Calculated properties

orthorhombic LaAs₃O₉ in C222₁, in the LaP₃O₉ lattice
functional: PBEsol
remark: doubtful
harmonic mean of the directional hole effective masses: 2.925 m0

rhombohedral TaLi₂AsO₆ in R3, (0001) in-plane biaxial strain of +2.4%
functional: PW91
harmonic mean of the directional hole effective masses: 3.211 m0

monoclinic Mg₂GeSiN₄ in Pc
functional: PBE
harmonic mean of the directional hole effective masses: 1.681 m0

orthorhombic Sr₂SI₂ in Ibam
functional: PBE
remark: doubtful
harmonic mean of the directional hole effective masses: 2.086 m0

cubic PtNa₂I₆ in Fm3̄m
functional: PBE
remark: doubtful: the gap is so narrow that the bands may be inverted
harmonic mean of the directional hole effective masses: 0.817 m0

orthorhombic Na₂GeO₃ in Cmc2₁, at 20 GPa
functional: r2SCAN
harmonic mean of the directional hole effective masses: 1.173 m0

monoclinic Cu₃BrI₂ in Cc
functional: vdW-DF
harmonic mean of the directional hole effective masses: 0.596 m0
G_VRH: 7.05 GPa
E_Hill: 19.93 GPa
maximum zone-centre phonon frequency ω_max of the modelled cell: 149.2 cm⁻¹
E − E(Imm2 ordering): -0.207 meV per atom

orthorhombic Al₈P₃As₅ in Amm2
functional: PBEsol
harmonic mean of the directional hole effective masses: 0.290 m0

cubic Bi₂O₃ in Fd3̄m
functional: GLLB-SC
harmonic mean of the directional hole effective masses: 5.283 m0

CdMnTe2 in Cm, -0.75% uniaxial strain along [010]
functional: PBEsol
remark: doubtful
harmonic mean of the directional hole effective masses: 0.354 m0

Al6TeSe2S3 in Cm
functional: PBE+D3(BJ)
harmonic mean of the directional hole effective masses: 0.497 m0

monoclinic Sn₃GeO₈ in C2/m, ε_[010] = -0.8%, uniaxial
functional: PBEsol
harmonic mean of the directional hole effective masses: 1.426 m0
E_strain: 0.780 meV per atom
longitudinal stress in uniaxial tension (+) or compression (−): -2.606 GPa

rock-salt TlBr in Fm3̄m
functional: PBEsol
harmonic mean of the directional hole effective masses: 0.348 m0
lab value: TlBr (cubic, Pm-3m): hole mass 0.7 m_e (polaron)

rhombohedral B₅AlN₆ in R3
functional: TPSS
harmonic mean of the directional hole effective masses: 0.757 m0

Al2SiO5 in Pnnm, -1.5% biaxial strain in the (001) plane
functional: PBE
harmonic mean of the directional hole effective masses: 3.230 m0
E_strain: 4.482 meV per atom
average in-plane stress (σ_xx + σ_yy)/2 (tensile > 0): -4.117 GPa

Cd2SSe in P-4m2
functional: PBEsol
harmonic mean of the directional hole effective masses: 0.205 m0

orthorhombic GeO₂ in Pccn
functional: PBEsol
harmonic mean of the directional hole effective masses: 2.714 m0

Ga2AlN3 in Immm, +0.5% uniaxial strain along [001]
functional: optB88-vdW
harmonic mean of the directional hole effective masses: 0.593 m0

monoclinic W₃MoS₆Se₂ in Cm, ε_[001] = +1.6%, uniaxial
functional: r2SCAN
harmonic mean of the directional hole effective masses: 0.650 m0

tetragonal Ti₂ZrPb₃O₉ in P4mm, +2% (001) biaxial strain, out-of-plane dimension fixed
functional: PBE
harmonic mean of the directional hole effective masses: 0.563 m0

ScPtSb in F-43m, on the lattice of ScNiSb
functional: rev-vdW-DF2
harmonic mean of the directional hole effective masses: 0.298 m0
G_VRH: 70.17 GPa
E_Hill: 189.7 GPa
C11: 290.4 GPa
C12: 174.3 GPa

tetragonal Sn₂BiNaO₆ in P4mm, at 4.5 GPa
functional: r2SCAN
harmonic mean of the directional hole effective masses: 1.827 m0

tetragonal Hf₂PbSrO₆ in I4̄2m
functional: AM05
remark: doubtful
harmonic mean of the directional hole effective masses: 1.775 m0

Pb2Se2VO8Cl in P21, at 2 GPa
functional: r2SCAN
harmonic mean of the directional hole effective masses: 3.634 m0